Simulation summary

| Formula | Space group | Case | Functional | Remark | Ea for diffusion at constant cv [eV] |
|---|---|---|---|---|---|
| AlRu | Pm-3m | Sn diffusing by the vacancy mechanism, on Ru's site, paired with a vacancy of Ru | RPBE on r²SCAN geometries | the same calculation in r2SCAN missed its lab check; may not be converged with the cell's size; an upper bound | 2.05 |
| NiAl | Pm-3m | Zn migration by the vacancy mechanism, on Al's site, paired with a vacancy of Al | optB86b-vdW on r²SCAN geometries | the same calculation in r2SCAN missed its lab check; an upper bound | 1.80 |
| CoSi2 | Fm-3m | Cu diffusing by the vacancy mechanism, on Si's site, paired with a vacancy of Si | optB86b-vdW on r²SCAN geometries | the same calculation in r2SCAN missed its lab check; a structure wasn't relaxed in its final electronic state | 1.24 |
| WC | P-6m2 | Ni diffusing by the vacancy mechanism, on C's site, paired with a vacancy of C | PBEsol on r²SCAN geometries | the same calculation in r2SCAN missed its lab check | 2.09 |
| HfN | Fm-3m | Ag diffusing by the vacancy mechanism, on N's site, paired with a vacancy of N | RPBE on r²SCAN geometries | the same calculation in r2SCAN missed its lab check | 2.83 |
| TiB2 | P6/mmm | Si diffusing by the vacancy mechanism, on Ti's site, paired with a vacancy of Ti | r2SCAN | this method missed its lab check; may not be converged with the cell's size; an upper bound | 4.10 |
| Ti2CN | I4_1/amd | vacancy-mediated Al diffusion on the Ti sublattice, an ordered alloy | RPBE on r²SCAN geometries | the same calculation in r2SCAN missed its lab check | 3.90 |
| TiSi2 | Fddd | Ag migration by the vacancy mechanism, on Ti's site, paired with a vacancy of Ti, axes a < b < c | RPBE on r²SCAN geometries | the same calculation in r2SCAN missed its lab check; an upper bound | 3.51 |
| HfC | Fm-3m | Cu diffusing by the vacancy mechanism, on C's site, paired with a vacancy of C | r2SCAN | this method missed its lab check | 3.37 |
| Al2Cu | I4/mcm | W diffusing by the vacancy mechanism, on Al's site, paired with a vacancy of Al | r2SCAN | this method missed its lab check | 1.06 |
| NbC | Fm-3m | Al diffusing by the vacancy mechanism, on Nb's site, paired with a vacancy of Nb | r2SCAN | this method missed its lab check | 4.59 |
| Mo2N | I4_1/amd | Ni diffusing by the vacancy mechanism, on Mo's site, paired with a vacancy of Mo | PBEsol on r²SCAN geometries | the same calculation in r2SCAN missed its lab check; the host's order may not be its lowest; the perfect host can distort, which makes this less sure; may not be converged with the cell's size; a lower path may be missing | 2.68 |